Computed values

Q: What does r2SCAN give for monoclinic VTaS4 in P2/c?
A: The density of electronic states g(E) within roughly 0.4 eV on either side of the Fermi level is 0.622 states/eV per atom.

Q: What does PBEsol give for trigonal AgAuCu3In in P-3m1 (ordered P-3m1 structure with 0% unlike-atom pairs)?
A: The density of electronic states g(E) within roughly 0.4 eV on either side of the Fermi level is 0.297 states/eV per atom and the relative energy vs. P3m1 ordering is 25.43 meV per atom.

Q: What does HSE06+D3 give for triclinic C18H16N2O4 in P-1 ((100) biaxial strain, ε = -2%)?
A: The longest center-to-vertex distance in the C coordination polyhedron is 1.474 Å.

Q: What does AM05 give for monoclinic Mg2ZrMoN4 in P2/m?
A: The density of electronic states g(E) within roughly 0.2 eV on either side of the Fermi level is 0.409 states/eV per atom.

Q: What does AFQMC give for As2TeSeBr2 in Pm (Pm order with 46% unlike pairs)?
A: The cohesive energy E_c is 2.510 eV/atom.

Q: What does HSE06 give for monoclinic ordered RuAs1.5P0.5 in Pm ((001) biaxial strain, ε = +2.4%)?
A: The cell length a is 5.453 Å, the b is 3.008 Å, the c is 6.050 Å, the density is 7.662 g/cm3, the mean nearest-neighbour (NN) spacing is 2.400 Å and the distance from arsenic to the closest atom in its first coordination shell is 2.434 Å.

Task: estimate the HSE06 result for tetragonal CuCa2GaTe4 in I-42m.
Answer: calculated smallest direct gap 1.769 eV

Task: estimate the r2SCAN result for triclinic ZnCu2Al2S6 in P1.
Answer: volume 19.7 Å3/atom

Q: What does WC give for orthorhombic ordered In0.75Ga0.25Te0.5S0.5 in F222?
A: The calculated E_g is 0.00 eV.

Task: estimate the PBEsol result for tetragonal SrZrN2 in I-42d (at a pressure of 4.5 GPa).
Answer: hole effective mass m_h* harmonically averaged over directions 0.969 m₀

Task: estimate the r2SCAN result for orthorhombic AgC2N3 in Pnma ((100) biaxial strain, ε = -2.4%) (remark: doubtful).
Answer: m_e* 0.68 m₀

Q: What does PBEsol give for orthorhombic Ni2In in Cmcm (uniaxial strain ∥ [100]: -1.5%)?
A: The calculated E_g is 0.00 eV.